Computed values

r²SCAN run on SnCd15Ge16N32 in P1, no. 1, temperature: 300, carriers: holes, doping: 19 finished: ratio of the maximum p-type power factor along the best axis to the worst-axis power factor at the same carrier concentration (AMSET, 300 K) = 1.2, p-type zT_max at 300 K for an assumed κ_lat = 0.31, deformation potential constant for holes = 2.7 eV, electronic contribution to the dielectric constant as entered in AMSET = 7.6, static dielectric constant ε_s (AMSET input) = 13.8